Crystal; Symmetry; Case; Method; Remark; Result
β-Ga2O3; C2/m; interstitial N, net spin 1 μB at charge +2 and 2 μB at charge +1, in a metastable form at charge +2; HISS; such values missed their lab check; emission FWHM at 0 K for electron capture in charge state +2 0.52 eV
a-InGaZnO4; -; "O atom (bonded to 1 In, 1 Ga and 2 Zn; 3.10 Å from the defect) at interstitial H (charge -1; as a hydroxyl; nearest metals Ga at 2.6 Å, Zn at 2.6 Å, Zn at 2.7 Å, In at 3.0 Å and Ga at 3.2 Å)"; r2SCAN meta-GGA; "such values missed their lab check; a learned potential made the glass; it may ionize in a larger cell; metals trap two of the electrons, and in HSE06 such forms are almost never as stable as charge +1; includes a lasting rearrangement of the glass"; "¹⁷O NMR quadrupolar coupling parameter C_Q -2.81 MHz; asymmetry parameter of the nuclear quadrupole interaction 0.87"
SiH2(NHtBu)2 adsorbed on hydroxylated hexagonal La2O3(0001), with 10.0 OH per nm²; -; molecularly adsorbed at 0.83 per nm²; r2SCAN+rVV10; "one of several forms of this termination; the surface is metastable, as it has a lower form; a bond of the surface opens"; "largest Δr(Si–N) upon adsorption 0.059 Å; largest Δr(C–N) upon adsorption 0.013 Å"
SiH3 on O-precovered Ru(0001) (5.9 O/nm²); -; supercell area of 1.02 nm²; rev-vdW-DF2; -; "adsorbate net charge from Bader charge analysis 0.23 e; adsorption-induced work function change -0.33 eV; top harmonic vibrational frequency of the adsorbed species 2158 cm-1"
2×1-reconstructed clean Si(001); -; reaction SiH4(g) → SiH3* + H* (dissociative adsorption) at the two atoms of one dimer (bare Si and bare Si), 2.36 nm² supercell; transition-state theory on HSE06-D3(BJ)//r2SCAN+rVV10; r2SCAN+rVV10 missed its lab check on barriers; "log10 of the rate in s⁻¹ per unoccupied site for gas-phase reactant at 1 Torr crossing the barrier at 400 °C 4.2; log10 of the rate in s⁻¹ per unoccupied site for gas-phase reactant at 1 Torr crossing the barrier at 600 °C 3.9; log10 of the rate in s⁻¹ per unoccupied site for gas-phase reactant at 1 Torr crossing the barrier at 800 °C 3.8; log10 of the rate in s⁻¹ per unoccupied site for gas-phase reactant at 1 Torr crossing the barrier at 1000 °C 3.8; log10 of the rate constant in s⁻¹ from the adsorbed state at 400 °C 10.2; log10 of the rate constant in s⁻¹ from the adsorbed state at 600 °C 10.6"
H2 adsorbed on α-quartz SiO2(0001) with 9.7 geminal silanols per nm²; -; coverage 0.70 per nm², intact; rev-vdW-DF2//r2SCAN+rVV10; the same calculation in r2SCAN+rVV10 missed its lab check; E_ads (negative for stable adsorption) -0.06 eV
clean Mo(110); -; ordered monolayer of the phosphonic acid C8H19O3P (R-PO(OH)2 → RPO3H* + ½ H2, R = octyl), grafting density 4.09 molecules/nm², 2 per simulation cell; BEEF-vdW on rev-vdW-DF2 geometries; not checked against measurements; "energy of reaction per attached molecule starting from the unfunctionalised substrate and the gas (negative if downhill) -2.72 eV; work function of the surface without the monolayer 4.80 eV"
amorphous HfO2 with 6.7 OH per nm²; -; reaction OH* + iPrOH → OiPr* + H2O (iPrOH = isopropanol), 1.19 nm² cell, gas at 10 Pa; transition-state theory on HSE06-D3(BJ)//r2SCAN+rVV10; "r2SCAN+rVV10 missed its lab check on sticking probabilities; one patch of a glass that a learned potential made"; "Arrhenius Ea of the reaction from the adsorbed state at 250 °C 0.49 eV; log10 k_fwd (k_fwd in s⁻¹, adsorbed reactant) at 250 °C 8.0; log kb (base 10, backward reaction, s⁻¹) at 250 °C 9.9; log10 of the reaction probability per impingement at T = 250 °C -0.1"
interstitial H near the interface of amorphous Al2O3 on amorphous InGaZnO4; -; 5.2 Å into the amorphous Al2O3 from interface 2, bonded to 1 O at charge +1, bonded to 3 Al at charge -1; HSE06 hybrid DFT; one site in one model; "M_tot (spin) for charge state 0 1 Bohr magnetons; IAO atomic charge of H for the defect in charge state 0 0.09 e; highest Hirshfeld atomic spin density, on H, q = 0 0.52 Bohr magnetons"
amorphous Si3N4 with 4.3 NH2 and 4.3 NH per 100 Å² of surface; -; "reaction N-H* + MoCl5 → N-MoCl4* + HCl at a full inhibitor layer of CF3C2H4SH (bound by CF3C2H4SH + NH2* → C3H4SF3* + NH3; 3.4 per nm²), less one molecule per cell,, surface cell area 1.16 nm²"; r2SCAN+rVV10; "not checked against measurements; from a constrained structure, not a true saddle; its edge-sharing tetrahedra may be unusually reactive; one patch of a glass that a learned potential made; the reference layer relaxed to a lower form; the slab has a lower form"; "transition-state level, with the zero of energy at the separated reactants -0.19 eV; Ea from the adsorbed state 0.90 eV; change in transition-state energy on inhibition, inhibited minus uninhibited, most favourable site on each surface 0.81 eV"
OsO4 adsorbed on hydroxylated α-Al2O3(0001), with 15.3 bridging OH per nm²; -; coverage 0.73 per nm², intact; RPBE-D3//r2SCAN+rVV10; not checked against measurements; E_ads (negative for stable adsorption) -0.65 eV
the reaction AlH3* → AlH2* + H* on Rh(111); -; -; rev-vdW-DF2; "this method puts whole depositions too far uphill; a bond is so stretched that an adsorbate may be little more than its pieces"; reaction energy with each species adsorbed separately -0.07 eV